Calculated properties

formula  symmetry  case  functional  remark  result
monoclinic Ta₂NiSi₂  C2/m, No. 12  -  r²SCAN  -  bulk modulus 233 GPa
rock-salt PbSe  -  Pb-site Ta (TaPb), 1 out of 16  r²SCAN  -  lattice constant a 6.138 Å; mean distance from the doped site to its 6 nearest neighbours 2.732 Å; change in volume per atom -2.120 %
CdZnTe2  Pmc21  (110) surface, 3.8 Å film  PBEsol+D3(BJ)  -  calculated smallest direct gap 1.909 eV
rhombohedral KAcSeTe (11-20)  R3m, No. 160  9.3 Å thick  SG4  -  ionization potential 4.28 eV
monoclinic ordered MoS₁.₄Se₀.₂Te₀.₄  Cm, No. 8  two-dimensional (2D) nanosheet, 2 monolayers  r2SCAN+D3(BJ)  doubtful  ionization potential 5.43 eV
rhombohedral AgSb₂Te₄  R-3m, No. 166  -  HSE06+D3(BJ)  doubtful: it includes the strain energy of another functional's geometry  formation energy -0.09 eV/atom
rhombohedral FeCu₂Al₄  R-3m, No. 166  -  SevenNet-0 (machine-learned potential)  -  bulk modulus 127 GPa
orthorhombic gersdorffite (NiAsS)  -  (100) surface, 5.6 Å thick  r²SCAN  -  density of states within about 0.2 eV of the Fermi level 0.544 states/eV per atom
monoclinic ordered Mg₀.₂₅Cd₀.₅Zn₀.₂₅O  Cm, No. 8  Mg-site In (InMg) (site 1 of 2), 1 out of 4  rMS-RPBEl  doubtful: it includes the strain energy of another functional's geometry  substitution energy 2.54 eV
tetragonal Li₂RaSiS₄ (100)  I-42m, No. 121  13.2 Å thick  GGA-PBEsol  -  surface energy 0.46 J/m2
monoclinic Ni₅Pt₃Pd₆Al₂  C2, No. 5  -  EAM (force field)  -  transverse speed of sound in a polycrystal 2.136 km/s; elastic Debye temperature 299.2 K
tetragonal LaScPd₆  P4/mmm, No. 123  neutral Sc-on-Pd antisite defect (ScPd) (next to 8 Pd and 4 Sc), 32-atom supercell, elemental reference states  r2SCAN+SOC  doubtful  formation energy -0.77 eV
hexagonal YMnC₂  P6₃/mmc, No. 194  C-site P (PC), 1 out of 16  r²SCAN  -  density of states within about 0.4 eV of the Fermi level 0.356 states/eV per atom; spin polarisation near the Fermi level 17.63 %; largest spin moment on one atom 2.937 μB
trigonal RuAgF₆  P-31c, No. 163  -  r²SCAN  -  calculated widest gap near the Fermi level 1.497 eV; calculated gap between filled and empty levels 0.916 eV
tetragonal FePt₂Ni  P4/mmm, No. 123  Ni-site Ag (AgNi), 1 out of 8  GGA-PBEsol  -  density of states within about 0.4 eV of the Fermi level 0.939 states/eV per atom; spin polarisation near the Fermi level -52.96 %; net spin moment of the cell 36.92 μB; largest spin moment on one atom 3.204 μB
monoclinic Li₃AlGa₂O₆  Cm, No. 8  neutral O-site vacancy (VO) (site 2 of 4), 36-atom supercell, elemental reference states  SevenNet-l3i5 (machine-learned potential)  -  formation energy 2.74 eV
cubic Co₃Al (110)  Fm-3m, No. 225  7.9 Å thick  r²SCAN  -  density of states within about 0.2 eV of the Fermi level 0.538 states/eV per atom; spin polarisation near the Fermi level -42.45 %; largest spin moment on one atom 2.176 μB
SnGe4S2Se3  R3m  neutral Se-on-Sn antisite, 40-atom cell, from the pure elements  r²SCAN  doubtful: it relaxed to a cell whose proportions differ from the given one's by over 8%  formation energy 1.57 eV
orthorhombic Cu₂MnGeSe₄  -  -  GGA-PBEsol  doubtful: the moment doesn't fit the electron count, so bands are partly filled on this k-mesh  density of states within about 0.4 eV of the Fermi level 0.182 states/eV per atom; spin polarisation near the Fermi level -20.78 %; largest spin moment on one atom 4.087 μB
rhombohedral CoPd (0001)  R-3m, No. 166  8.4 Å thick  GGA-PBEsol  -  magnetic moment 1.04 μB/atom
monoclinic Zn₂SnSe₃S  Cm, No. 8  -  GGA-PBEsol  -  formation energy -0.52 eV/atom
monoclinic ordered Sn₀.₆Ge₀.₄SSe  Cm, No. 8  two-dimensional (2D) nanosheet, 2 monolayers  r2SCAN+D3(BJ)  doubtful  ionization potential 5.93 eV
monoclinic AuCu₂NiSn₂ (100)  C2/m, No. 12  13.0 Å thick  r²SCAN  -  density of states within about 0.2 eV of the Fermi level 0.406 states/eV per atom
MnGa2O4  C2/m  (110) surface, 8.6 Å film  HSE  not the ground state  calculated band gap 2.21 eV
monoclinic Pb₂Cd₂SnSe₅  C2/m, No. 12  neutral H interstitial (Hᵢ), simulation box of 30 atoms  DFT-LDA  -  calculated widest gap near the Fermi level 0.206 eV; calculated gap between filled and empty levels 0.000 eV
monoclinic ordered Hf₀.₅Zr₀.₅Ga  Cc, No. 9  Ga-site Pb (PbGa) (next to 2 Ga, 3 Hf and 4 Zr), 1 out of 16  BEEF-vdW  -  density of states within about 0.4 eV of the Fermi level 0.572 states/eV per atom
ZrS3  P21/m  Ca substituting for Zr, 1 in 8  r2SCAN+D3(BJ)  -  net spin moment of the cell 2 μB; largest spin moment on one atom 0.224 μB
CaMnC2O6  R-3  Bi substituting for Mn, 1 in 4  DD-RSH-CAM  -  calculated widest gap near the Fermi level 4.074 eV; calculated gap between filled and empty levels 2.047 eV; net spin moment of the cell 16 μB; largest spin moment on one atom 4.709 μB
tetragonal Tl₂MnBr₂Cl₄  I4/mmm, No. 139  -  GGA-PBEsol  -  volume 25.6 Å³/atom
monoclinic Ba₃Au₂Ge₄  C2/m, No. 12  neutral He interstitial (Heᵢ), simulation box of 27 atoms  GAM  -  density of states within about 0.4 eV of the Fermi level 0.506 states/eV per atom
cubic perovskite BaSnO₃  -  Sn-site Co (CoSn), 1 out of 8  r²SCAN  -  net spin moment of the cell 5 μB; largest spin moment on one atom 3.235 μB
monoclinic Rb₂OsF₂Cl₄  C2/m, No. 12  -  r²SCAN  -  lattice constant a 11.23 Å; lattice constant b 7.040 Å; lattice constant c 5.670 Å